DFT (r2SCAN) predicts that MgPdZn in Imma has a shear elastic modulus of 47.8 GPa, a modulus of elasticity in tension of 125 GPa, a ν of 0.31, a crystal density of 6.74 g/cm³, a bulk modulus under hydrostatic loading of 106 GPa and a universal elastic anisotropy index of 0.45.

DFT (r2SCAN) gives calcium indium sulfide in P4₁22 a shear elastic modulus of 23.1 GPa, a modulus of elasticity in tension of 62.3 GPa, a ν of 0.35, a crystal density of 3.90 g/cm³, a bulk modulus under hydrostatic loading of 68.4 GPa and a universal elastic anisotropy index of 0.91. Measurements on CaIn2S4 (spinel, Fd-3m) find a density of 4.1 g/cm³.

r2SCAN+rVV10 predicts that W₃Te₄ in R3̄ has a shear elastic modulus of 18.2 GPa, a modulus of elasticity in tension of 48.0 GPa, a ν of 0.32, a crystal density of 9.81 g/cm³, a bulk modulus under hydrostatic loading of 43.9 GPa and a universal elastic anisotropy index of 7.7.

DFT (r2SCAN) gives Ba5Ga6H2 in P-3c1 a shear elastic modulus of 16.3 GPa, a modulus of elasticity in tension of 41.4 GPa, a ν of 0.27, a crystal density of 4.85 g/cm³, a bulk modulus under hydrostatic loading of 30.1 GPa and a universal elastic anisotropy index of 0.26.

r2SCAN+rVV10 predicts that C₈H₁₄F₂O₅ in P1̄ has a shear elastic modulus of 7.0 GPa, a modulus of elasticity in tension of 18.3 GPa, a ν of 0.30, a crystal density of 1.58 g/cm³, a bulk modulus under hydrostatic loading of 11.9 GPa and a universal elastic anisotropy index of 3.1.

DFT (r2SCAN) predicts that Zn₂Ca₂Sr in P4/mbm has a shear elastic modulus of 13.1 GPa, a modulus of elasticity in tension of 33.9 GPa, a ν of 0.29, a crystal density of 3.25 g/cm³, a bulk modulus under hydrostatic loading of 26.9 GPa and a universal elastic anisotropy index of 1.5.

DFT (r2SCAN) predicts that Au₃Ag₂Pt₂ in C2/m has a shear elastic modulus of 37.5 GPa, a modulus of elasticity in tension of 104 GPa, a ν of 0.39, a crystal density of 17 g/cm³, a bulk modulus under hydrostatic loading of 159 GPa and a universal elastic anisotropy index of 1.0.

DFT (r2SCAN) predicts that Au₂HoSi₂ in I4/mmm has a shear elastic modulus of 47.3 GPa, a modulus of elasticity in tension of 127 GPa, a ν of 0.34, a crystal density of 11.2 g/cm³, a bulk modulus under hydrostatic loading of 128 GPa and a universal elastic anisotropy index of 0.58.

r2SCAN+U gives CrMn₄O₈ in C2/m a shear elastic modulus of 59.1 GPa, a modulus of elasticity in tension of 149 GPa, a ν of 0.26, a crystal density of 4.46 g/cm³, a bulk modulus under hydrostatic loading of 88.3 GPa and a universal elastic anisotropy index of 2.4.

DFT (r2SCAN) gives La2PdZnAs2O2 in P-4m2 a shear elastic modulus of 33.3 GPa, a modulus of elasticity in tension of 87.9 GPa, a ν of 0.32, a crystal density of 6.97 g/cm³, a bulk modulus under hydrostatic loading of 79.6 GPa and a universal elastic anisotropy index of 0.97.

DFT (r2SCAN) gives BiAuAg in P4/nmm a shear elastic modulus of 17.8 GPa, a modulus of elasticity in tension of 50.1 GPa, a ν of 0.40, a crystal density of 12.9 g/cm³, a bulk modulus under hydrostatic loading of 87.0 GPa and a universal elastic anisotropy index of 0.70.

DFT (r2SCAN) predicts that columbite-type magnesium metavanadate in Pbcn has a shear elastic modulus of 66.8 GPa, a modulus of elasticity in tension of 175 GPa, a ν of 0.31, a crystal density of 4.07 g/cm³, a bulk modulus under hydrostatic loading of 148 GPa and a universal elastic anisotropy index of 0.59.

DFT (r2SCAN) predicts that AlAg₃La in I4mm has a shear elastic modulus of 13.3 GPa, a modulus of elasticity in tension of 37.5 GPa, a ν of 0.42, a crystal density of 7.41 g/cm³, a bulk modulus under hydrostatic loading of 73.5 GPa and a universal elastic anisotropy index of 1.6.

DFT (r2SCAN) gives Sc₂TeS in R3m a shear elastic modulus of 54.8 GPa, a modulus of elasticity in tension of 136 GPa, a ν of 0.24, a crystal density of 4.91 g/cm³, a bulk modulus under hydrostatic loading of 85.5 GPa and a universal elastic anisotropy index of 0.17.

r2SCAN+rVV10 gives NiY₆I₁₀ in P1̄ a shear elastic modulus of 15.2 GPa, a modulus of elasticity in tension of 37.2 GPa, a ν of 0.22, a crystal density of 5.02 g/cm³, a bulk modulus under hydrostatic loading of 21.8 GPa and a universal elastic anisotropy index of 0.37.

r2SCAN+rVV10 gives C12H12CdN12 in P-1 a shear elastic modulus of 6.4 GPa, a modulus of elasticity in tension of 17.1 GPa, a ν of 0.33, a crystal density of 1.80 g/cm³, a bulk modulus under hydrostatic loading of 10.6 GPa and a universal elastic anisotropy index of 7.9.

r2SCAN+rVV10 gives C₁₄H₃₂N₆ in P1̄ a shear elastic modulus of 8.2 GPa, a modulus of elasticity in tension of 20.6 GPa, a ν of 0.26, a crystal density of 1.25 g/cm³, a bulk modulus under hydrostatic loading of 13.6 GPa and a universal elastic anisotropy index of 1.4.

r2SCAN+rVV10 predicts that Ta2Se3 in C2/m has a shear elastic modulus of 31.8 GPa, a modulus of elasticity in tension of 79.4 GPa, a ν of 0.25, a crystal density of 8.95 g/cm³, a bulk modulus under hydrostatic loading of 36.9 GPa and a universal elastic anisotropy index of 9.7. Measurements on Ta2Se3 (Mo2S3 type, P21/m) find a density of 10.04 g/cm³ (X-ray density, X-ray diffraction).

DFT (r2SCAN) gives BaBe₂BO₃F₃ in P6₃ a shear elastic modulus of 45.3 GPa, a modulus of elasticity in tension of 112 GPa, a ν of 0.23, a crystal density of 3.83 g/cm³, a bulk modulus under hydrostatic loading of 55.0 GPa and a universal elastic anisotropy index of 2.5.

DFT (r2SCAN) predicts that Mo₄VTa₅ in P4/mmm has a shear elastic modulus of 71.0 GPa, a modulus of elasticity in tension of 191 GPa, a ν of 0.35, a crystal density of 13.4 g/cm³, a bulk modulus under hydrostatic loading of 210 GPa and a universal elastic anisotropy index of 0.43.

DFT (r2SCAN) gives Ga₂CuNi₃Zr₂ in P3m1 a shear elastic modulus of 74.7 GPa, a modulus of elasticity in tension of 194 GPa, a ν of 0.30, a crystal density of 8.00 g/cm³, a bulk modulus under hydrostatic loading of 158 GPa and a universal elastic anisotropy index of 0.07.

DFT (r2SCAN) gives In₄Sr₂Ba in Immm a shear elastic modulus of 19.8 GPa, a modulus of elasticity in tension of 48.4 GPa, a ν of 0.22, a crystal density of 5.24 g/cm³, a bulk modulus under hydrostatic loading of 25.9 GPa and a universal elastic anisotropy index of 1.8.

DFT (r2SCAN) predicts that Zr₄Mg₃ in I4/mmm has a shear elastic modulus of 31.0 GPa, a modulus of elasticity in tension of 79.3 GPa, a ν of 0.28, a crystal density of 4.49 g/cm³, a bulk modulus under hydrostatic loading of 59.7 GPa and a universal elastic anisotropy index of 3.5.

DFT (r2SCAN) predicts that GaPtNiY in P6₃mc has a shear elastic modulus of 42.4 GPa, a modulus of elasticity in tension of 113 GPa, a ν of 0.33, a crystal density of 9.75 g/cm³, a bulk modulus under hydrostatic loading of 107 GPa and a universal elastic anisotropy index of 0.15.